At the PBEsol level, Al diffusing interstitially in indium phosphide (InP) (path: the lowest for long-range travel, charge +1) (remark: a rival form or path lies close; the same calculation in r2SCAN missed its lab check) shows a migration volume (positive if pressure raises the barrier) of -5.8 Å^3, a strain derivative of the migration barrier for biaxial strain in the (001) plane (tensile positive) of 21 meV/%, a lower limit over orientations of the slope of hopping barrier versus tensile strain, uniaxial loading along [110] of -19 meV/% and a max. dE_m/dε over orientations (uniaxial stress ∥ [110], tensile ε > 0) of 40 meV/%.